DFT results

B3LYP-D4/C-PCM run on TS1 for HF2⁻ cleavage of the Si-C bond in Si(OH)3-CH3, a cluster model of low-k organosilicate glass, in water, 6 further explicit waters, etchant at 1 mol/L, associative path; at this point: Si-F forms finished: Si(central)–C(leaving) bond length = 1.856 Å, imaginary frequency magnitude = 155 cm⁻¹, interatomic distance r(Si-F) for the developing bond = 2.335 Å, entering group–reaction centre–leaving group angle = 84 °
r2SCAN with HSE06 band edges run on Al3InP4 in P-43m, point defect Rh_In, ordered alloy (remark: less sure for a partly filled d or f shell; the host's gap may be too narrow) finished: trap level E_t − E_v (2+/+) = 0.31 eV, trap depth E_c − E_t (2+/+) = 2.09 eV, trap level E_t − E_v (+/0) = 0.91 eV, trap depth E_c − E_t (+/0) = 1.49 eV, trap level E_t − E_v (0/−) = 1.32 eV, trap depth E_c − E_t (0/−) = 1.08 eV